Computed values

At the PBEsol level, In2O3 (space group P-3m1) shows a conduction-band effective mass of 0.12 m₀. As measured, In2O3 (Ia-3) has an electron mass of 0.3 m_e (density-of-states).
At the PBEsol level, SnPbZrHfO6 (space group Imm2) shows a conduction-band effective mass of 0.32 m₀.
According to PBEsol, GaScAl2O6 (space group Pmma) (Pmma order with 67% unlike pairs) has a conduction-band effective mass of 0.45 m₀.
According to LDA, SnSi2O6 (space group C2) has a conduction-band effective mass of 0.54 m₀.
According to PBE, ordered Sn0.5Si0.5O2 (space group P21) has a conduction-band effective mass of 0.59 m₀.
At the PBEsol level, Sr2ScNbO6 (space group P4/mmm) (remark: doubtful) shows a conduction-band effective mass of 0.42 m₀.
At the PBE level, wurtzite GaP shows a conduction-band effective mass of 0.18 m₀. When GaP (F-43m) is measured, the electron mass is 0.25 m_e (n-type, cyclotron mass, B along [100], pulsed-field cyclotron resonance).
According to PBEsol, ordered PbSe0.4Te0.6 (space group C2/m) (biaxial ε_∥ = -1%, (001) plane) has a conduction-band effective mass of 0.13 m₀.
According to PBE, BaAl2HfO6 (space group R32) (at 4.5 GPa) has a conduction-band effective mass of 0.54 m₀.
According to LDA, ordered AlP0.5As0.5 (space group R3m) has a conduction-band effective mass of 0.31 m₀.
At the WC level, Cs2YAgF6 (space group Fm-3m) (biaxial ε_∥ = +3%, (110) plane) shows a conduction-band effective mass of 0.51 m₀.
According to r²SCAN, Sn2SiGeO8 (space group Imm2) has a conduction-band effective mass of 0.27 m₀.
At the r²SCAN+D3(BJ)-ATM+SOC level, Sn3S5Se (space group P3m1) shows a conduction-band effective mass of 0.38 m₀.
At the PBEsol level, Al4PAs3 (space group Pmm2) shows a conduction-band effective mass of 0.30 m₀.
According to r²SCAN+D3(BJ), Hf3Zr2S3Se7 (space group P3m1) has a conduction-band effective mass of 0.55 m₀.
At the vdW-DF-cx level, a sheet of GaSe shows a conduction-band effective mass of 0.16 m₀.
At the PBEsol level, BaSrZr2O6 (space group Amm2) (remark: doubtful: the result may have an error that comes from the set-up or the analysis) shows a conduction-band effective mass of 0.52 m₀.
According to PBEsol, Sc2TaBiO8 (space group I-4) (on the lattice of Sc2TaNbO8) has a conduction-band effective mass of 1.03 m₀.
According to optB88-vdW, Ta2O5 (space group Pmm2) has a conduction-band effective mass of 0.59 m₀.
According to revPBE, SnOS (space group P213) (remark: doubtful: the gap is so narrow that the bands may be inverted) has a conduction-band effective mass of 0.08 m₀.
At the TASK level, WSTe (space group R3m) (at 4 GPa) shows a conduction-band effective mass of 0.38 m₀.
According to r²SCAN, ordered Ge0.5Si0.5O2 (space group Cc) (same cell size and shape as SnSiO4) has a conduction-band effective mass of 0.52 m₀.
According to r²SCAN, Mg3Al2N4 (space group C2/c) (+2.4% strain along [100], no Poisson relaxation) has a conduction-band effective mass of 0.28 m₀.
According to MS2, Sc2AlN3 (space group Immm) (biaxial ε_∥ = -0.5%, (001) plane) (remark: doubtful) has a conduction-band effective mass of 0.33 m₀.
According to PBE+D3, In2GeSiO7 (space group Cm) (biaxial ε_∥ = +1.2%, (001) plane) has a conduction-band effective mass of 0.29 m₀.
According to LAK, KLaHfTiO6 (space group F-43m) has a conduction-band effective mass of 0.72 m₀.
At the GLLB-SC level, AsB3O6 (space group C2) shows a conduction-band effective mass of 1.34 m₀.
At the mBJ level, CdZn2S2Se (space group P3m1) (same cell size and shape as MgZn2S2Se) shows a conduction-band effective mass of 0.24 m₀.
According to PBEsol, Sr2ZrSnO6 (space group P4/m) has a conduction-band effective mass of 0.44 m₀.
According to PBE+D4, In2SiO5 (space group Pnma) has a conduction-band effective mass of 0.30 m₀.
At the PBEsol level, CsCaBr3 (space group P63/mmc) shows a conduction-band effective mass of 0.58 m₀.
At the r²SCAN level, Ga5AlAs6 (space group Cm) ((001)-plane biaxial strain: +1%, cell clamped out of plane) shows a conduction-band effective mass of 0.06 m₀.